Computed values

At the rev-vdW-DF2 level, an isolated sheet of α-titanium trichloride (1-layer) shows a magnetization M of 0.25 Bohr magnetons per atom.

At the PBE level, the (10-10) facet of intermetallic Be2GaTi3 in P-3m1 (t_film = 7.3 Å) shows a vacuum work function of 3.77 eV.

According to LDA, the (11-20) facet of VBGe2 in P3m1 (t_film = 3.6 Å) has a vacuum work function of 5.07 eV.

At the MACE-MPA-0 (machine-learned potential) level, titanium niobium nitride (Ti2NbN3) in P-3m1 shows a compression modulus of 271 GPa.

According to LDA, an isolated sheet of FeSe (iron(II) selenide) in P4/nmm (3 ML) (remark: doubtful) has a cleavage energy E_cl of 0.39 J m-2.

At the PBEsol level, the neutral point defect Ge_{i} in ordered Ge0.75Si0.25 in R3m (28-atom cell, Ge-rich growth conditions) shows a ΔE_f of 3.34 eV.

According to PBEsol, intermetallic CoAl2 in P-3m1 (remark: without LO-TO splitting) has a highest-frequency Γ mode without LO–TO splitting of 346 cm^-1.

At the PBEsol level, the (110) facet of zinc-blende ZnS (t_film = 15.2 Å) shows an average nearest-neighbor distance of 2.290 angstrom, a separation of the film's two opposite outermost atomic planes of 13.56 angstrom and a min. internuclear distance of 2.246 angstrom.

According to r2SCAN, ordered Cs0.25Rb0.75AsO2 in Pm has an enthalpy of formation of -1.67 eV per atom.

At the PBE+D3(BJ) level, an isolated sheet of ε-indium monoselenide (3 ML) shows a cleavage energy E_cl of 0.31 J m-2.

At the PBE level, vanadium replacing titanium in ordered Zr0.5Ti0.5O2 in P2_1 (on 1 of 4 sublattice sites) shows a total spin magnetic moment of the cell of 1 Bohr magnetons and a max. atomic spin moment m_s of 0.947 Bohr magnetons.

At the PBE level, a thin (001)-oriented layer of intermetallic NaHg (~8 Å thick, outermost Hg replaced by Au) shows a vacuum work function of 3.14 eV.

At the PET-MAD-S 1.6 (machine-learned potential) level, InAlAsSb in Pm shows an enthalpy of formation of -0.32 eV per atom.

At the PBE level, the point defect Pb_{Sn} (site 1 of 2) in intermetallic Ni2CuSn in Amm2 (on 1 of 8 sublattice sites) shows a substitutional energy of 1.16 eV.

According to HSE06@PBE, an isolated sheet of Janus SnSSe in P3m1 (1-layer) (remark: doubtful) has an electron affinity χ of 5.18 eV.

At the revPBE level, Sc2SiGeO7 in Cm (remark: doubtful: it includes the strain energy of another functional's geometry) shows an enthalpy of formation of -2.64 eV per atom.

According to PBE, the (10-10) facet of vanadium tantalum carbide (VTaC2) in R-3m (t_film = 3.6 Å) has a vacuum work function of 3.94 eV.

According to LDA (VWN), the (10-10) facet of ZrN (zirconium nitride) in P6_3/mmc (t_film = 10.9 Å) (remark: doubtful: it includes the strain energy of another functional's geometry) has a surface formation energy of 2.58 J m-2.

At the PBE level, the (11-20) surface of Hf3N2 in R3m (9.6 Å film) shows a vacuum work function of 3.54 eV.

According to PBEsol, a neutral Ni vacancy in CoNiSi2 in Pmm2 (32-atom cell) has a D(E) averaged from about 0.4 eV below to about 0.4 eV above E_F of 0.416 states/eV per atom, a degree of spin polarisation around E_F of -11.53 %, a total spin magnetic moment of the cell of 1.51 Bohr magnetons and a max. atomic spin moment m_s of 0.219 Bohr magnetons.

At the WC level, nickel palladium antimonide (Ni2PdSb4) in C2/m shows an enthalpy of formation of -0.14 eV per atom.

According to PBEsol, palladium platinum silicide (PdPtSi) in Pm has a density ρ of 12.90 g/cm^3, an average nearest-neighbor distance of 2.436 angstrom, an a-axis length of 6.374 angstrom, a lattice constant b of 3.560 angstrom, a c of 6.418 angstrom and an angle β between the conventional lattice vectors a and c of 119.0 degrees.

At the PBE level, ordered YSc1.5In1.5N4 in Cmm2 shows an a-axis length of 6.690 angstrom, a lattice constant b of 9.285 angstrom, a c of 6.667 angstrom, a density ρ of 6.168 g/cm^3, an average nearest-neighbor distance of 2.280 angstrom and a mean nearest-neighbour (NN) distance of scandium for a coordination number of 6 of 2.298 angstrom.

According to LDA, a sheet of TiSSe in P63mc (2 layers) (remark: doubtful) has an electron affinity χ of 6.02 eV.

At the r2SCAN level, Li4PH in I4_1/a shows an a-axis length of 5.311 angstrom, a c of 12.11 angstrom, a density ρ of 1.162 g/cm^3, an average nearest-neighbor distance of 1.995 angstrom and a min. internuclear distance of 1.905 angstrom.

At the PBE level, the (100) facet of InBi (indium bismuthide) in P4/nmm (t_film = 9.9 Å) shows a surface formation energy of 0.37 J m-2.

At the PBEsol level, the neutral point defect Bi_{Hf} in intermetallic HfPdBi in I4mm (27-atom cell, μ_i = μ_i(pure element)) (remark: doubtful: it includes the strain energy of another functional's geometry) shows a ΔE_f of 1.21 eV.

According to LDA, the (100) facet of TaTe4 (tantalum tetratelluride) in P4/mcc (t_film = 19.8 Å) (remark: doubtful: it includes the strain energy of another functional's geometry) has a surface formation energy of 0.27 J m-2.

According to PBEsol, the neutral point defect Vac_{Ge} (next to 3 Co and 6 Ti) in Ti3Co3Ge2Si in P3 (27-atom host supercell) has an average displacement of first-nearest-neighbor atoms away from the defect site of -0.149 angstrom and a largest displacement of a host atom of 0.253 angstrom.

According to LDA, a neutral Hf vacancy in HfTa2ZrSi4 in Pmm2 (32-atom cell, from the pure elements) has a ΔE_f of 2.70 eV.

According to PBE, the (11-20) facet of MgO2 (magnesium peroxide) in R-3m (t_film = 4.8 Å) has an electron affinity χ of 2.20 eV.

At the PBE level, the point defect Al_{Si} in ordered Ge2.5Si0.5C in R3m (on 1 of 4 sublattice sites) shows a D(E) averaged from about 0.4 eV below to about 0.4 eV above E_F of 0.144 states/eV per atom.